{"formula": "bare Ru(0001)", "case": "tricarbonyl(trimethylenemethane)ruthenium adsorbed on a full inhibitor layer of 2,2,6,6-tetramethyl-3,5-heptanedione (enol) (bound by Hthd → C11H19O2* + ½ H2; 1.9 per nm²), less one molecule per cell,, 1.57 nm² cell", "xc": "transition-state theory on r²SCAN+rVV10", "remark": "not checked against measurements; with estimated vibrations", "Arrhenius activation energy of molecular desorption (250 °C) [eV]": 1.27, "log10 of the prefactor of molecular desorption in s⁻¹ (250 °C)": 18.2, "log10 of the rate constant of molecular desorption in s⁻¹ (150 °C)": 3.1, "log10 of the rate constant of molecular desorption in s⁻¹ (250 °C)": 6.0, "log10 of the rate constant of molecular desorption in s⁻¹ (350 °C)": 7.9}
{"formula": "gas-phase dissociative electron attachment e⁻ + Hf(MeCp)2Me(OMe) → Hf(MeCp)Me(OMe) + MeCp⁻", "xc": "B2GP-PLYP-D3(BJ)//ωB97X-D3(BJ)", "remark": "not checked against measurements", "thermochemical threshold energy at 0 K [eV]": 2.62}
{"formula": "Mg-doped Σ7 (321)[1̄11] symmetric tilt grain boundary in bcc Mo", "case": "0.93 nm² per solute atom", "xc": "GGA-PBEsol", "remark": "the same calculation in r2SCAN missed its lab check", "segregation energy from a substitutional site in bulk Mo (negative if bound) (most stable site) [eV]": -0.48}
{"formula": "InGaZnO₄", "sg": "P2/m", "case": "Ga-site Os (OsGa), Ga and Zn ordered in rows, charge +3, spin 1, about Cs symmetry, nucleus: Os with 5 O at 1.76 to 2.06 Å, part of the defect and with the most spin", "xc": "HSE", "remark": "transition-metal guests' couplings missed their lab check; the orbital term is left out, and may be large; the isotropic part lacks core polarization; in a test radical the isotropic part was over 25% off the all-electron value", "axial ¹⁸⁹Os hyperfine coupling b (A∥ = a + 2b) [MHz]": 37.4}
{"formula": "adsorbate-free Co(0001)", "case": "surface Co atom (bonded to H and 9 Co, and to Si of the adsorbate; 0.1 Å above the adsorbate-free surface's top heavy atom) beside reacted SiHMe3 (split into C3H9Si (on Co) and H (on Co)), surface coverage 1.19 nm⁻²", "xc": "r²SCAN ΔSCF on r²SCAN+rVV10 geometries", "remark": "its lab check passed, but had no case like this; other products may be lower; about the mean of a spin-split line", "core-level Co 2p3/2 binding-energy shift (relative to the substrate's own line) [eV]": -0.10, "initial-state part of the Co 2p3/2 shift (relative to the substrate's own line) [eV]": -0.09, "final-state (screening) part of the Co 2p3/2 shift (relative to the substrate's own line) [eV]": -0.01}
{"formula": "WCl₆ adsorbed on α-cristobalite SiO₂(101) with 4.9 × 10¹⁴ single silanols per cm²", "case": "molecular adsorbate, areal density 0.61 nm⁻²", "xc": "r²SCAN+rVV10", "shortest hydrogen bond (O-H···Cl, from the surface's H to the acceptor) [Å]": 2.34, "largest change in W-Cl bond length on adsorption [Å]": 0.038}
{"formula": "amorphous InGaZnO_x (In/Ga/Zn molar ratio 1/3/6)", "case": "Zn atom (bonded to 5 O; 3.91 Å from the defect) at an O vacancy holding one H (charge -1; as H on metal; the missing O was bonded to 2 Ga and 2 Zn; nearest metals Ga at 1.3 Å, Zn at 1.8 Å, Zn at 2.0 Å, Zn at 3.1 Å and Ga at 3.6 Å)", "xc": "LAK on r²SCAN geometries", "remark": "such values missed their lab check; a learned potential made the glass; metals trap two of the electrons, and in HSE06 such forms are almost never as stable as charge +1; includes a lasting rearrangement of the glass", "quadrupole coupling C_Q of ⁶⁷Zn [MHz]": 17.7}
{"formula": "WSi₂", "sg": "I4/mmm", "case": "vacancy-assisted Pt migration, Si-site species + V_Si pair, chemical-potential range cut off by elemental precipitation or spontaneous vacancies, stability against other compounds not imposed", "xc": "optB86b-vdW on r²SCAN geometries", "remark": "the same calculation in r2SCAN missed its lab check; may not be converged with the cell's size; diffusion in real samples may be far faster", "activation energy of diffusion with equilibrium vacancies (W-rich) [eV]": 2.08, "activation energy of diffusion with equilibrium vacancies (Si-rich) [eV]": 2.54}
{"formula": "layered hexagonal (held flat) GaN with Si on 12.5% of the cation sites and compensating vacancies on 4.17% of the cation sites", "case": "stress-free, one quasi-random Ga40Si6N48 cell", "xc": "r²SCAN", "remark": "not checked against measurements", "lattice constant a [Å]": 3.254, "lattice constant c [Å]": 4.762}
{"formula": "amorphous InGaZnO_x (In/Ga/Zn molar ratio 2/2/1)", "case": "In atom (bonded to 4 O; 3.69 Å from the defect) at interstitial H (charge -1; as H on metal; nearest metals In at 1.9 Å, In at 1.9 Å, Zn at 3.0 Å, Ga at 3.3 Å and In at 3.4 Å)", "xc": "HSE06 on r²SCAN geometries", "remark": "such values missed their lab check, which had only other elements; a learned potential made the glass; usually not the lowest form at this charge", "quadrupole coupling C_Q of ¹¹⁵In [MHz]": -301}
{"formula": "LiRh₂Ge", "sg": "Fm3̄m", "xc": "r²SCAN + Boltzmann transport with electron-phonon scattering", "remark": "this method missed its lab check on Hall coefficients for a constant mean free path", "ordinary weak-field Hall coefficient at 295 K (negative if electron-like) [×10⁻¹⁰ m³/C]": 2.90, "phonon-limited Hall mobility at 295 K [cm²/(V s)]": 84}
{"formula": "Co at the coincidence-site interface formed by Ru(0001) and 3C-SiC(111) with Si termination", "case": "Γ = 1/0.76 atoms/nm², 4:3 interface supercell, twisted by 30°, SiC lattice strained 1.4% and 1.4%", "xc": "r²SCAN", "remark": "this method missed its lab check; an idealized interface, with no sites tried inside the SiC", "Rice-Wang change in the work of separation per solute atom (negative if embrittling) (solute on the Ru fracture surface) [eV]": -0.08, "change in the work of separation per area (solute on the Ru fracture surface) [J/m²]": -0.02}